- cubic BeSe₄Zn₃ in P4̄3m: AM05+U longitudinal wave velocity of the polycrystalline aggregate 4.593 km/s, transverse sound velocity v_t of the polycrystalline aggregate 2.538 km/s, θ_D^el 307.6 K
- orthorhombic HfNiSi₂Ti in Pmc2₁: HSE06 hybrid DFT longitudinal wave velocity of the polycrystalline aggregate 6.358 km/s, transverse sound velocity v_t of the polycrystalline aggregate 3.703 km/s, θ_D^el 500.2 K